{"formula": "HfF4 surface with (-111) orientation", "case": "reaction Hf(C2H5)3* + F* + C2H6(g) → Hf(C2H5)4* + HF(g) at a top Hf atom (originally bonded to 6 F), 1.78 nm² cell", "xc": "r2SCAN+rVV10", "remark": "not checked against measurements", "reaction energy of the ligand's uptake [eV]": 3.03}
{"formula": "GaF3(01-12) at its sixfold site", "case": "reaction Ga(C2H5)* + F* + Zn(C2H5)2(g) → Ga(C2H5)2* + ZnF(C2H5)(g) at a top Ga atom (originally bonded to 6 F), 2.01 nm² cell", "xc": "ωB97M-V//r2SCAN+rVV10", "remark": "not checked against measurements; a state may be metastable", "reaction energy of the ligand's uptake [eV]": 1.36}